[PET-OMat-S+D3(BJ) (machine-learned potential)] GeP (C2/m), sheet, 2 layers: cleaving energy = 0.45 J/m2
[DFT-LDA] W2Mo2SeS7 (Cm): computed widest gap in the density of states around E_F = 0.710 eV, computed HOMO-LUMO gap = 0.710 eV
[DFT-LDA] PdNiSi2 (P21/m), (110) slab, 8.6 Å film: electron work function = 4.88 eV
[PET-MAD-S 1.6+D3(BJ) (machine-learned potential)] BiSbS3 (Cm), sheet, 1 layer: E_form = -0.36 eV per atom
[DFT (PBEsol)] titanium monoxide, (10-11) film, about 7 Å thick, with N for the outermost O: density of states within about 0.2 eV of the Fermi energy = 0.506 states/eV per atom, degree of spin polarisation around E_F = 1.77 %, maximum local spin moment = 0.085 μ_B
[DFT-LDA] GeSi5C5Sn (R3), P substituting for Si (site 2 of 3), 1 in 10 (remark: doubtful: it includes the strain energy of another functional's geometry): substitutional energy = 1.10 eV
[r2SCAN+rVV10] Hf2Al3 (Fdd2), (100) surface, 9.5 Å film (remark: doubtful: it includes the strain energy of another functional's geometry): surface energy per unit area = 2.12 J/m2
[DFT (PBE)] InGa4 (P4/nbm), (100) slab, 8.6 Å film: density of states within about 0.2 eV of the Fermi energy = 0.349 states/eV per atom